bare C54-TiSi2(001) surface relative to amorphous SiO2 (OH density 4.1 nm⁻²), initial uptake of HfCl4 after the inhibitor acetylacetone (enol) (100 Pa; a layer with a one-molecule gap in each cell wherever it stays), precursor at 10 Pa / transition-state theory on r2SCAN+rVV10 (no better than guessing on published processes) (remark: this method missed its lab check on sticking probabilities; first steps on ideal surfaces, not a film's selectivity; one patch of a glass that a learned potential made; the slab has a lower form; this approach missed its lab check on selectivity; uptake on TiSi2(001) may be too high) / log10 of the uptake rate on TiSi2(001) over that on SiO2 at 150 °C 0.0 / log10 of the uptake rate on TiSi2(001) over that on SiO2 at 250 °C 0.0 / log10 of the uptake rate on TiSi2(001) over that on SiO2 at 350 °C 0.0